gaseous TeF⁻, anion of: tellurium monofluoride; ωB97M-V//ωB97X-D3(BJ); ground state multiplicity M: 1
gaseous MoEt, name: ethylmolybdenum; ωB97M-V//ωB97X-D3(BJ); ground state multiplicity M: 6
gaseous FeI(CO)2⁺, cation of: dicarbonyliodoiron; ωB97M-V//ωB97X-D3(BJ); ground state multiplicity M: 5
gaseous FeCp2; ωB97M-V//PBE0-D3(BJ); electronic ground-state spin multiplicity: 1
gaseous GeI3⁺, cation of: triiodogermyl radical; ωB97M-V//ωB97X-D3(BJ); ground state multiplicity M: 1
gaseous WCl5(AsH3); ωB97M-V//PBE0-D3(BJ); electronic ground-state spin multiplicity: 2
gaseous As(SiH3)⁺, rearranged, cation of: (silyl)arsenic; ωB97M-V//ωB97X-D3(BJ); ground state multiplicity M: 2
gaseous SiH(SH), name: hydrido(sulfanyl)silicon; ωB97M-V//ωB97X-D3(BJ); ground state multiplicity M: 1
gaseous YH, name: yttrium monohydride; ωB97M-V//ωB97X-D3(BJ); ground state multiplicity M: 1
gaseous GaF(NH2)⁺, cation of: amidofluorogallium; ωB97M-V//ωB97X-D3(BJ); ground state multiplicity M: 1
gaseous Ir(acac)3, acac: acetylacetonato; ωB97M-V//PBE0-D3(BJ); electronic ground-state spin multiplicity: 1
gaseous CuMe2⁻, anion of: dimethylcopper; ωB97M-V//ωB97X-D3(BJ); ground state multiplicity M: 1
gaseous IrBr, name: iridium monobromide; ωB97M-V//ωB97X-D3(BJ); ground state multiplicity M: 3
gaseous WCl5(NHMe2)⁺, cation of: pentachloro(dimethylamine)tungsten; ωB97M-V//ωB97X-D3(BJ); ground state multiplicity M: 1
gaseous Ag(iPr-fmd), iPr-fmd: N,N'-diisopropylformamidinato; ωB97M-V//PBE0-D3(BJ); electronic ground-state spin multiplicity: 1
gaseous CH3CO⁻, anion of: acetyl radical; ωB97M-V//ωB97X-D3(BJ); ground state multiplicity M: 1